DFT results

amorphous hafnium lutetium titanium oxide (Hf₀.₆₄Lu₀.₃Ti₀.₀₆O₁.₈₅); r2SCAN+rVV10 (remark: a learned potential made the glass); average Born effective charge of Hf: 4.90 e; average Born effective charge of Lu: 3.79 e; average Born effective charge of O: -2.45 e; average Born effective charge of Ti: 4.59 e
amorphous (Al₀.₆₃Y₀.₃₇)₂O₃; r2SCAN+rVV10 (remark: a learned potential made the glass); average Born effective charge of Al: 2.73 e; average Born effective charge of O: -2.05 e; average Born effective charge of Y: 3.64 e
amorphous Y-Hf-O (cation ratio Y:Hf = 93:7); r2SCAN+rVV10 (remark: a learned potential made the glass); average Born effective charge of Hf: 4.80 e; average Born effective charge of O: -2.46 e; average Born effective charge of Y: 3.70 e
amorphous HZO (Zr:Hf = 58:42); r2SCAN+rVV10 (remark: a learned potential made the glass); average Born effective charge of Hf: 5.11 e; average Born effective charge of O: -2.56 e; average Born effective charge of Zr: 5.15 e
amorphous lanthanum aluminum titanium niobium oxide (La₀.₅₉Al₀.₂₂Ti₀.₁₁Nb₀.₀₈O₁.₆₃₅); r2SCAN+rVV10 (remark: a learned potential made the glass); average Born effective charge of Al: 2.73 e; average Born effective charge of La: 4.13 e; average Born effective charge of Nb: 5.34 e; average Born effective charge of O: -2.40 e; average Born effective charge of Ti: 4.21 e
amorphous Hf60Al40 oxynitride with 41% N; r2SCAN+rVV10 (remark: a learned potential made the glass); average Born effective charge of Al: 2.89 e; average Born effective charge of Hf: 4.65 e; average Born effective charge of N: -2.96 e; average Born effective charge of O: -2.42 e
amorphous Se-Te-Ge (39 at.% Te and 22 at.% Ge, balance Se); r2SCAN+rVV10 (remark: a learned potential made the glass); average Born effective charge of Ge: 2.44 e; average Born effective charge of Se: -1.41 e; average Born effective charge of Te: 0.02 e
amorphous zirconium tantalum hafnium oxide (Zr₀.₆₂Ta₀.₂₄Hf₀.₁₄O₂.₁₂); r2SCAN+rVV10 (remark: a learned potential made the glass); average Born effective charge of Hf: 5.18 e; average Born effective charge of O: -2.54 e; average Born effective charge of Ta: 5.99 e; average Born effective charge of Zr: 5.24 e
amorphous Si₂Se₃; r2SCAN+rVV10 (remark: a learned potential made the glass); average Born effective charge of Se: -1.18 e; average Born effective charge of Si: 1.77 e
amorphous Ga39Ta33Hf28 oxide; r2SCAN+rVV10 (remark: a learned potential made the glass); average Born effective charge of Ga: 3.16 e; average Born effective charge of Hf: 4.97 e; average Born effective charge of O: -2.28 e; average Born effective charge of Ta: 5.71 e
amorphous aluminum silicon barium oxide (Al₀.₄₁Si₀.₃₅Ba₀.₂₄O₁.₅₅₅); r2SCAN+rVV10 (remark: a learned potential made the glass); average Born effective charge of Al: 2.61 e; average Born effective charge of Ba: 2.62 e; average Born effective charge of O: -1.78 e; average Born effective charge of Si: 3.04 e
amorphous (Al₀.₅₉La₀.₄₁)₂O₃; r2SCAN+rVV10 (remark: a learned potential made the glass); average Born effective charge of Al: 2.66 e; average Born effective charge of La: 3.95 e; average Born effective charge of O: -2.13 e
amorphous zirconium tantalum hafnium oxide (Zr₀.₅₄Ta₀.₂₇Hf₀.₁₉O₂.₁₃₅); r2SCAN+rVV10 (remark: a learned potential made the glass); average Born effective charge of Hf: 5.13 e; average Born effective charge of O: -2.57 e; average Born effective charge of Ta: 6.09 e; average Born effective charge of Zr: 5.28 e
amorphous niobium tungsten silicon oxide (Nb₀.₆₇W₀.₂₄Si₀.₀₉O₂.₅₇₅); r2SCAN+rVV10 (remark: a learned potential made the glass; the cells have voids); average Born effective charge of Nb: 5.99 e; average Born effective charge of O: -2.20 e; average Born effective charge of Si: 3.95 e; average Born effective charge of W: 5.54 e
amorphous aluminum hafnium niobium oxide (Al₀.₃₉Hf₀.₃₇Nb₀.₂₄O₁.₉₂₅); r2SCAN+rVV10 (remark: a learned potential made the glass); average Born effective charge of Al: 3.10 e; average Born effective charge of Hf: 5.03 e; average Born effective charge of Nb: 5.51 e; average Born effective charge of O: -2.29 e
amorphous Pb29Zn17La10Te44 oxide; r2SCAN+rVV10 (remark: a learned potential made the glass); average Born effective charge of La: 4.36 e; average Born effective charge of O: -2.20 e; average Born effective charge of Pb: 3.02 e; average Born effective charge of Te: 3.53 e; average Born effective charge of Zn: 2.26 e
amorphous indium tin germanium silicon oxide (In₀.₄₂Sn₀.₂₇Ge₀.₁₈Si₀.₁₃O₁.₇₉); r2SCAN+rVV10 (remark: a learned potential made the glass); average Born effective charge of Ge: 3.50 e; average Born effective charge of In: 3.34 e; average Born effective charge of O: -1.99 e; average Born effective charge of Si: 3.37 e; average Born effective charge of Sn: 4.01 e
amorphous indium tin aluminum oxide (In₀.₇₁Sn₀.₁₈Al₀.₁₁O₁.₅₉); r2SCAN+rVV10 (remark: a learned potential made the glass); average Born effective charge of Al: 2.89 e; average Born effective charge of In: 3.27 e; average Born effective charge of O: -2.10 e; average Born effective charge of Sn: 3.94 e
amorphous Si-B-O (cation ratio Si:B = 81:19); r2SCAN+rVV10 (remark: a learned potential made the glass; the cells have voids); average Born effective charge of B: 2.16 e; average Born effective charge of O: -1.57 e; average Born effective charge of Si: 3.19 e
amorphous Ti85Zr15 oxide; r2SCAN+rVV10 (remark: a learned potential made the glass); average Born effective charge of O: -2.66 e; average Born effective charge of Ti: 5.29 e; average Born effective charge of Zr: 5.61 e
amorphous aluminum lithium silicon oxide (Al₀.₅₉Li₀.₃₄Si₀.₀₇O₁.₁₉₅); r2SCAN+rVV10 (remark: a learned potential made the glass); average Born effective charge of Al: 2.59 e; average Born effective charge of Li: 1.05 e; average Born effective charge of O: -1.75 e; average Born effective charge of Si: 3.02 e
amorphous aluminum hafnium lanthanum titanium oxide (Al₀.₅₅Hf₀.₁₈La₀.₁₆Ti₀.₁₁O₁.₆₄₅); r2SCAN+rVV10 (remark: a learned potential made the glass); average Born effective charge of Al: 2.86 e; average Born effective charge of Hf: 4.68 e; average Born effective charge of La: 4.15 e; average Born effective charge of O: -2.17 e; average Born effective charge of Ti: 4.41 e
amorphous Hf60Sr35Sc5 oxide; r2SCAN+rVV10 (remark: a learned potential made the glass); average Born effective charge of Hf: 4.61 e; average Born effective charge of O: -2.37 e; average Born effective charge of Sc: 3.58 e; average Born effective charge of Sr: 2.56 e
amorphous Se-Ge-As-Sb (9 at.% Ge, 5 at.% As and 5 at.% Sb, balance Se); r2SCAN+rVV10 (remark: a learned potential made the glass); average Born effective charge of As: 1.64 e; average Born effective charge of Ge: 2.45 e; average Born effective charge of Sb: 2.62 e; average Born effective charge of Se: -0.54 e